First-principles data

Sn4TeS7, neutral Sn vacancy defect (next to 6 S) in a sheet, supercell size: 36 atoms
functional: HISS+SOC
remark: doubtful
ionisation energy: 6.93 eV